Calculated properties

When Mo substituting for V in VCrB2 (space group Amm2) (1 in 7) is calculated with r²SCAN, the energy of substitution is 1.08 eV.
When a Ga_Al center (site 6 of 7) in MoAl4 (space group Cm) (1 in 24) is calculated with MACE-MPA-0 (machine-learned potential), the energy of substitution is 0.07 eV.
When a F_Cl center in a sheet of CdClI (1 in 12) is calculated with GGA-PBEsol, the energy of substitution is -1.36 eV.
We ran mBEEF on a P_S center (site 1 of 4) in Hf2ZrNbS8 (space group P-3m1) (1 in 24) (remark: doubtful: it includes the strain energy of another functional's geometry) and found that its energy of substitution is 3.02 eV.
When a Ti_Hf center (site 2 of 2) in Hf5NbN6 (space group R32) (1 in 20) is calculated with GGA-PBEsol, the energy of substitution is 0.28 eV.
When a Cd_Ag center in Ag2GaAl4 (space group R-3m) (1 in 8) is calculated with GGA-PBEsol, the energy of substitution is 0.53 eV.
When an As_Bi center (next to 8 Bi and 4 Ca) in CaLaBi6 (space group P4/mmm) (1 in 24) is calculated with PET-OMat-S (machine-learned potential), the energy of substitution is 0.16 eV.
We ran OFR2 on a Se_O center (site 3 of 4) in hexagonal YGaO3 (space group P6_3cm) (1 in 18) (remark: doubtful: it includes the strain energy of another functional's geometry) and found that its energy of substitution is 4.26 eV.
We ran GGA-PBEsol on a La_Sr center in Sr2CaInN (space group P4/mmm) (1 in 16) and found that its energy of substitution is -1.12 eV.
We ran HSE on a Ti_Hf center in HfNb3V2N6 (space group P3m1) (1 in 4) and found that its energy of substitution is -0.59 eV.
When a Ge_Ga center (site 3 of 5) in Ga5Al3N7P (space group P3m1) (1 in 15) is calculated with GGA-PBEsol, the energy of substitution is 2.46 eV.
When a Cu_Ni center in Hf4NiSi (space group P4/mcc) (1 in 4) is calculated with r²SCAN, the energy of substitution is 0.71 eV.
When Zn substituting for Al in TiTaAl2 (space group P4/mmm) (1 in 16) is calculated with HSE, the energy of substitution is 0.56 eV.
When a Cd_Sn center in Mn3SnGe2 (space group P6/mmm) (1 in 6) is calculated with vdW-DF2 (remark: doubtful: it includes the strain energy of another functional's geometry), the energy of substitution is 0.64 eV.
We ran PBEsol+D3(BJ) on a Zn_Ga center (next to 1 P and 3 Sb) in Ga4Al2P3Sb3 (space group Pm) (1 in 8) (remark: doubtful: it includes the strain energy of another functional's geometry) and found that its energy of substitution is 0.34 eV.
When Cl substituting for O in SrScPO (space group Pmc21) (1 in 8) is calculated with optB88-vdW (remark: doubtful: it includes the strain energy of another functional's geometry), the energy of substitution is 3.56 eV.
When a Zn_Ag center in Mo7Ag (space group C2/m) (1 in 4) is calculated with PET-MAD-S 1.6 (machine-learned potential), the energy of substitution is -1.60 eV.
When a Ga_In center in Sc3AuIn2 (space group P4/mmm) (1 in 8) is calculated with GGA-PBEsol, the energy of substitution is -0.19 eV.
When a Ga_Si center in Cu4NiSi2S7 (space group P1) (1 in 4) is calculated with r²SCAN (remark: doubtful: it includes the strain energy of another functional's geometry), the energy of substitution is -0.11 eV.
When Cu substituting for Ni in NiSe (space group R-3m) (1 in 14) is calculated with r²SCAN (remark: doubtful: it includes the strain energy of another functional's geometry), the energy of substitution is 0.32 eV.
We ran GGA-PBEsol on a Ga_Zr center (6-fold site) in hexagonal zirconium monoxide (1 in 18) and found that its energy of substitution is 3.44 eV.
We ran GGA-PBEsol on a Ge_Al center (site 1 of 5) in ScAl5N6 (space group P3m1) (1 in 20) and found that its energy of substitution is 3.67 eV.
When Sc substituting for Sr in SrLaCu2As2 (space group P-3m1) (1 in 4) is calculated with SG4 (remark: doubtful: it includes the strain energy of another functional's geometry), the energy of substitution is 0.84 eV.
When an As_Sb center (site 1 of 2) in In6AlP5Sb2 (space group P1) (1 in 4) is calculated with HSE (remark: doubtful: it includes the strain energy of another functional's geometry), the energy of substitution is -0.52 eV.